hydroxylated ZrO₂ (monoclinic) (1̄11), 4.5 bridging OH/nm^2, reaction O-Zr(NMe2)3* + O3 → O-Zr(NMe2)2(NMeCH2-OOOH)* (oxidant's insertion; following O-H* + Zr(NMe2)4 → O-Zr(NMe2)3* + HNMe2; the grafted Zr is bonded to two O of the surface), lateral cell area of 1.33 nm² | r2SCAN+rVV10 (remark: not checked against measurements; an electron probably moves on adsorption; the surface has already gained unpaired spins) | adsorption energy of the reactant before it reacts (negative values mean binding) -1.84 eV
HfF4(100) with one added HfF4 unit, ligand transfer F* + Hhfac → hfac* + HF, which hands hfac to the added Hf atom (originally bonded to 6 F), 1.52 nm² cell | HSE06-D3(BJ)//r2SCAN+rVV10 (remark: not checked against measurements) | ΔE_ads before reaction (negative if bound) -1.11 eV | energy of reaction from the isolated reactants to the adsorbed products, without desorption -0.50 eV | reaction energy with the surface in its lowest-energy configuration found, separated reactants to separated products -0.65 eV
otherwise H-terminated Ge(110), reaction PH2C(CH3)3(g) → PHC(CH3)3* + H* (dissociative adsorption) at two bonded surface atoms (bare Ge and bare Ge), lateral cell area of 1.36 nm² | HSE06-D3(BJ)//r2SCAN+rVV10 with a ωB97M-V cluster correction (remark: not checked against measurements) | adsorption energy of the reactant before it reacts (negative values mean binding) -1.44 eV | reaction energy from separated reactants to product -1.49 eV
ScF3(100) at its fivefold site, ligand transfer F* + AlCl(CH3)2 → Cl* + AlF(CH3)2, which hands Cl to a top Sc atom (originally bonded to 5 F), 1.62 nm² cell | HSE06-D3(BJ)//r2SCAN+rVV10 (remark: not checked against measurements) | ΔE_ads before reaction (negative if bound) -2.23 eV | ΔE_rxn (separated reactants → separated products) -0.10 eV
Si₀.₅Ge₀.₅(100)(2×1) with two Cl per dimer (one on each atom), etch step Cl2(g) → Cl (on the site's neighbour Ge and the site's own Ge) + Cl (on the site's own Ge), with the surface's Ge-Ge parted (the first reaction of Cl2 near the Ge-Si back bond of (*Ge)(*Si)GeCl2; once the site has reacted with 1 Cl2), at a site with one Ge that starts bonded to Cl at 2.18, Cl at 2.27, Si at 2.44 and Ge at 2.52 Å, 1.22 nm² cell | HSE06-D3(BJ)//r2SCAN+rVV10 with a ωB97M-V cluster correction (remark: not checked against measurements; includes the strain of a crowded layer; one random arrangement of the alloy) | ΔE_ads prior to reaction (< 0 when bound) -0.17 eV | product energy relative to the separated reactants -1.85 eV
bare α-Al₂O₃ surface with (0001) orientation, reaction CCTBA → CO* + C11H10Co2O5* (dissociative adsorption), lateral cell area of 1.37 nm² | ωB97M-V//r2SCAN+rVV10 (remark: not checked against measurements; a more strongly bound state lies off this path; its electronic state is in doubt) | adsorption energy of the reactant before it reacts (negative values mean binding) -1.52 eV
SiO₂(101) (α-cristobalite, 4.9 NH₂/nm²), reaction N-H* + SiCl4 → N-SiCl3* + HCl (first ligand exchange), lateral cell size 1.63 nm² | HSE06-D3(BJ)//r2SCAN+rVV10 with a CCSD(T) cluster correction (remark: not checked against measurements; the surface is metastable, as it has a lower form) | ΔE_ads of the pre-reaction complex (negative when bound) -0.42 eV | ΔE_rxn (separated reactants → separated products) -0.26 eV | E(adsorbed products before desorption) − E(separated reactants) -0.42 eV | energy change on desorption of the product molecule (adsorbed → gas) 0.15 eV
β-Si3N4(0001) with 6.0 NH2 and 6.0 NH per nm², reaction N-SiH(NMe2)2* + H → N-SiH(NMe2)* + HNMe2 (ligand's removal by a hydrogen atom; following N-H* + SiH(NMe2)3 → N-SiH(NMe2)2* + HNMe2; the grafted Si is bonded to one NH of the surface), 1.50 nm² cell | RPBE//r2SCAN+rVV10 (remark: not checked against measurements) | adsorption energy of the reactant before it reacts (negative values mean binding) 0.06 eV | ΔE_rxn from the separated reactants to the separated products -0.75 eV
hydroxylated MgO(111) with 13.1 bridging OH per nm², reaction OH* + CF3COOH → O2CCF3* + H2O (surface group's replacement), lateral cell area of 0.91 nm² | HSE06-D3(BJ)//r2SCAN+rVV10 (remark: not checked against measurements) | adsorption energy of the reactant before it reacts (negative values mean binding) -0.10 eV | ΔE_rxn from the separated reactants to the separated products -0.86 eV | energy of reaction from isolated reactants to adsorbed products, before any product desorbs -1.35 eV | energy needed to release the adsorbed product into the gas phase 0.49 eV
H-covered Si(001)-2×1 with rebonded SB steps, reaction SiHCl(g) + H* → SiH2Cl* (insertion in a surface bond) at a surface Si atom that is rebonded to a step, 4.73 nm² cell | rev-vdW-DF2//r2SCAN+rVV10 (remark: not checked against measurements) | adsorption energy of the reactant before it reacts (negative values mean binding) -1.06 eV | reaction energy at the most stable site found, from separated reactants to product -2.29 eV
(0001) surface of AlN, hydrogen-terminated away from the reaction site, reaction NH3(g) + Cl* → NH2* + HCl(g) (exchange with a surface group; the molecule's H atom bonds to the surface group's Cl atom, and the rest of the molecule stays on the surface) at a surface Al atom, 0.75 ML H coverage, H on an adjacent Al, 1.00 nm² surface cell | HSE06-D3(BJ)//r2SCAN+rVV10 (remark: not checked against measurements) | adsorption energy of the reactant before it reacts (negative values mean binding) -2.80 eV | ΔE_rxn from the separated reactants to the separated products 0.13 eV
bare (100) facet of ZrN, etch step *NH + HCl(g) → Cl (on 1 Zr) + *NH-H (HCl splitting its H-Cl bond; once the site has reacted with 1 HCl), A = 1.36 nm² per surface cell | rev-vdW-DF2//r2SCAN+rVV10 (remark: not checked against measurements) | ΔE_ads before reaction (negative if bound) -0.63 eV | reaction energy relative to the separated reactants -1.89 eV
fluorinated β-Ga2O3(010), with 2.9 terminal F and 8.7 bridging F per nm², etch step HF(g) → F (on 1 Ga) + H (on 1 O) (HF splitting its H-F bond, starting over Ga and O), 1.37 nm² slab model | r2SCAN+rVV10 (remark: not checked against measurements; the surface is metastable, as it has a lower form) | ΔE_ads prior to reaction (< 0 when bound) -1.39 eV | product energy relative to the separated reactants -0.60 eV | energy of the same dissociation (from the separated reactants to its lowest product found, which may be bonded otherwise than in the equation) -0.96 eV
hydroxylated (111) surface of bixbyite-type In₂O₃, bearing 3.4 bridging OH groups per square nanometre, reaction O-H* + ZnCl2 → O-ZnCl* + HCl (first ligand exchange), lateral cell area of 1.78 nm² | RPBE//r2SCAN+rVV10 (remark: not checked against measurements) | adsorption energy of the reactant before it reacts (negative values mean binding) -0.92 eV | ΔE_rxn from the separated reactants to the separated products 0.43 eV | energy of reaction from isolated reactants to adsorbed products, before any product desorbs 0.45 eV | energy needed to release the adsorbed product into the gas phase -0.03 eV
bare GaAs(001)c(4×4)α slab, reaction SiH4(g) → SiH3* + H* (dissociative adsorption; SiH3 goes to the As atom and H to the Ga atom) at the two atoms of one dimer (bare Ga and bare As), dimer at the centre of its block, simulation cell of 1.28 nm² | rev-vdW-DF2//r2SCAN+rVV10 (remark: not checked against measurements) | adsorption energy of the reactant before it reacts (negative values mean binding) -0.27 eV | reaction energy from separated reactants to product -0.34 eV
hydroxylated monoclinic HfO₂(1̄11) surface with terminal and bridging OH densities of 2.3 and 2.3 nm⁻², respectively, reaction O-Hf(NMe2)3* + O3 → O-Hf(NMe2)2(NMeCH2-OOOH)* (oxidant's insertion; following O-H* + Hf(NMe2)4 → O-Hf(NMe2)3* + HNMe2; the grafted Hf is bonded to two O of the surface), lateral cell area of 1.31 nm² | r2SCAN+rVV10 (remark: not checked against measurements; an electron probably moves on adsorption; its electronic state is in doubt; the surface has already gained unpaired spins) | adsorption energy of the reactant before it reacts (negative values mean binding) -1.76 eV
(2×4) mixed-dimer phase of the bare GaP(001) surface, reaction SiH4(g) → SiH3* + H* (dissociative adsorption; SiH3 goes to the P atom and H to the Ga atom) at the two atoms of one dimer (bare Ga and bare P), lateral cell area of 2.36 nm² | ωB97M-V//r2SCAN+rVV10 (remark: not checked against measurements) | adsorption energy of the reactant before it reacts (negative values mean binding) -0.25 eV | reaction energy from separated reactants to product -0.90 eV
anatase TiO₂ (101) surface without adsorbates, etch step *TiBr + HBr(g) → *TiBr-Br + H (on 1 O) (HBr splitting its H-Br bond; once the site has reacted with 1 HBr), 1.16 nm² slab model | HSE06-D3(BJ)//r2SCAN+rVV10 (remark: not checked against measurements) | ΔE_ads prior to reaction (< 0 when bound) -0.78 eV
uncovered Cu₂O(111) surface, reaction SiMe3(NMe2) → SiMe3* + NMe2* (dissociative adsorption), lateral cell area of 1.24 nm² | RPBE//r2SCAN+rVV10 (remark: not checked against measurements; the reference surface relaxed to a lower form) | adsorption energy of the reactant before it reacts (negative values mean binding) -0.01 eV | reaction energy from separated reactants to product 0.55 eV | reaction energy at the most stable site found, from separated reactants to product 0.06 eV
InP(100)-(2×2), ending in P dimers with one H each, etch step *PH + HF(g) → F (on 2 In) + *PH-H (HF splitting its H-F bond), A = 1.39 nm² per surface cell | HSE06-D3(BJ)//r2SCAN+rVV10 (remark: not checked against measurements) | ΔE_ads before reaction (negative if bound) -0.35 eV | reaction energy relative to the separated reactants -0.35 eV